Calculated properties

| crystal | case | theory | remark | mean solute segregation energy relative to the most stable bulk Ru site (negative for binding) [eV] |
|---|---|---|---|---|
| nitrogen at the asymmetric (10 -6 -4 1)/(8 -6 -2 -9) grain boundary with 70° misorientation in hexagonal close-packed ruthenium | energetically lowest configuration sampled, 1.99 solute atoms per square nanometre | RPBE | not checked against measurements; a lower structure may exist | -1.94 |